Computed values

Cr2Ta [P63/mmc, hexagonal] was studied in r2SCAN meta-GGA, where its density of states within about 0.4 eV of the Fermi level equals 0.880 states/eV per atom. LaO2 [Fm-3m, cubic] was studied in MS1, where its volume equals 16 Å³/atom.